First-principles data

* boron nitride (F-43m), magnesium interstitial defect: HSE06 hybrid DFT closest magnesium–boron distance, charge state +2 1.80 Å, closest magnesium–nitrogen distance, charge state +1 1.77 Å, closest magnesium–nitrogen distance, charge state 0 1.76 Å